* cubic gallium monophosphide, cadmium at the gallium position neighboring zinc at the gallium position, spin-1/2 center with charge -1, near-Cs symmetry: DD-PBE0 on HSE06 geometries summed spin population Σρ(Cd) 0.04 electrons, summed spin population Σρ(Ga) 0.07 electrons, summed spin population Σρ(P) 0.86 electrons, summed spin population Σρ(Zn) 0.03 electrons